First-principles data

Rh4AlSi3 [R3] by r2SCAN meta-GGA => atomic volume 13.1 Å³ per atom